- HZO in Cmmm, Ar_i defect: r2SCAN (remark: the guest may have taken a host atom's site) Bader charge of the Ar atom (defect charge +2) -0.02 e
- bromellite (beryllium oxide), Ar_i defect: r2SCAN (remark: may be far off, from a poor partition) Bader charge of the Ar atom (defect charge 0) -0.14 e, Bader charge of the Ar atom (defect charge -2) -0.12 e, Bader charge of the Ar atom (defect charge -4) -0.19 e
- orthorhombic antimony selenide in Pnma, Ar_i defect: r2SCAN+rVV10 Bader charge of the Ar atom (defect charge 0) -0.08 e